Calculations on ordered MgNi5As0.5P1.5 (C2) with HSE03 (remark: doubtful: it includes the strain energy of another functional's geometry) yield an alloy formation enthalpy from the Immm parent compounds MgNi5P2 and MgNi5As2 of 3.284 meV atom⁻¹.

Calculations on the Ni2PtCo(100) surface (I4/mmm) (9.0 Å thin film) with PET-OMat-S (machine-learned potential) yield a γ_surf of 2.23 J m⁻².

Calculations on a neutral P-on-Sb antisite (site 6 of 6) in In2Ga2PSb3 (Cm) (48-atom cell, from the pure elements) with HSE06 (remark: doubtful: it includes the strain energy of another functional's geometry) yield a ΔEf of 0.02 eV.

With HSE06, we obtain for Pb4Zr3TiO12 (Cm) a calculated largest energy gap near the Fermi level of 4.013 eV and a calculated E_gap (HOMO-LUMO) of 4.013 eV.

Calculations on ordered In0.625Al0.375P0.375As0.625 (Pm) with r2SCAN yield a lattice constant a of 7.170 Å, a b of 4.137 Å and a lattice parameter c of 13.60 Å.

Calculations on a neutral nitrogen-site vacancy (site 2 of 6) in Al4Ga3BN8 (Cm) (pure-element reservoirs, 48-atom supercell) with HSE06 yield a ΔEf of 4.14 eV.

With HSE06, we obtain for the (001) surface of Ni3In4 (C2/m) (14.7 Å film) (remark: doubtful: it includes the strain energy of another functional's geometry) a γ_surf of 0.98 J m⁻².

Calculations on a neutral yttrium-site vacancy in AlNi4Y (Cmmm) (36 atoms per supercell) with HSE06 yield a D(E) averaged from about 0.4 eV below to about 0.4 eV above EF of 0.416 states/eV per atom.

Calculations on Al3NiTe4Br4 (P1) with rev-vdW-DF2 yield an average distance from Al to its 6 nearest neighbors of 2.756 Å.

With LDA, we obtain for neutral indium on the arsenic site in In3P2As (Pmm2) (24 atoms per supercell) (remark: doubtful) a total magnetization of the cell of 0.366 μ_B and a maximum local spin moment of 0.094 μ_B.

With PBEsol, we obtain for a slab cut parallel to the (001) plane of NiWSi (ca. 10 Å thick, in the ordered crystal's own setting, outermost W sites occupied by Co) a D(E) averaged from about 0.2 eV below to about 0.2 eV above EF of 0.818 states/eV per atom, a spin polarisation of the electronic states near the Fermi level of -3.43 % and a maximum local spin moment of 0.785 μ_B.

Calculations on a neutral Mo vacancy in Ta3W3Mo (R3m) (28-atom cell, from the pure elements) with PET-OMAD-S (machine-learned potential) yield a ΔEf of 4.55 eV.